Na2AcYTe3S (Pm); HSE06; hole conductivity effective mass (directional harmonic mean) 0.469 m₀
CsNdO2 (R-3m); r2SCAN+SOC (remark: doubtful); hole conductivity effective mass (directional harmonic mean) 2.704 m₀
CaGaAlS4 (P4/nbm); BLYP; hole conductivity effective mass (directional harmonic mean) 0.884 m₀
AlVO4 (aluminium orthovanadate) (P2/c); r2SCAN (remark: doubtful); hole conductivity effective mass (directional harmonic mean) 1.023 m₀
KCd2InTe2Se2 (Fmm2); r2SCAN+D3(BJ)-ATM; hole conductivity effective mass (directional harmonic mean) 0.422 m₀
Cs2Na2OIBr (I4mm); r2SCAN (remark: doubtful); hole conductivity effective mass (directional harmonic mean) 2.279 m₀
TlClBr2 (P1); HSE06+D3(BJ) (remark: doubtful); hole conductivity effective mass (directional harmonic mean) 1.301 m₀
Li2MgHgF6 (R3); PBEsol; hole conductivity effective mass (directional harmonic mean) 3.564 m₀; VRH shear modulus G 23.76 GPa; VRH-averaged elastic modulus E 62.08 GPa; C11 101.3 GPa; C12 44.90 GPa
HgPb3S2Te2 (Cm); HISS; hole conductivity effective mass (directional harmonic mean) 0.706 m₀
InAl3P2Sb2 (Cmm2); AM05; hole conductivity effective mass (directional harmonic mean) 0.323 m₀
SnPtS4 (Imma); LDA; hole conductivity effective mass (directional harmonic mean) 0.592 m₀
Pb2SiO4 (dilead silicate) (I4/mmm); vdW-DF3-opt2; hole conductivity effective mass (directional harmonic mean) 0.841 m₀
Rb2Cu2SSe (Amm2); r2SCAN+D3(BJ)-ATM (remark: doubtful); hole conductivity effective mass (directional harmonic mean) 0.618 m₀
NaBiOTe (P4/nmm); MVS; hole conductivity effective mass (directional harmonic mean) 0.591 m₀
InGaAl2P3Sb (Cm); LDA; hole conductivity effective mass (directional harmonic mean) 0.199 m₀
Al2S2IBr (Cm); rVV10 (remark: doubtful); hole conductivity effective mass (directional harmonic mean) 0.734 m₀